{"formula": "Ga5AlPAs5", "sg": "#156", "xc": "HSE06@PBE", "calculated lowest direct band-gap energy E_dir [eV]": 1.210}
{"formula": "YScAl2N4", "sg": "Pmm2", "case": "-3% biaxial strain in the (001) plane", "xc": "LAK", "calculated lowest direct band-gap energy E_dir [eV]": 1.262}
{"formula": "3C-SiC", "sg": "F-43m", "xc": "GW (G0W0@LDA)", "calculated lowest direct band-gap energy E_dir [eV]": 5.688, "experiment": "smallest direct gap = 6.0 eV (cubic, 300 K)"}
{"formula": "SnSSe", "case": "nanosheet, -1.2% equibiaxial in-plane strain", "xc": "PBE+D3(BJ)", "calculated lowest direct band-gap energy E_dir [eV]": 1.368}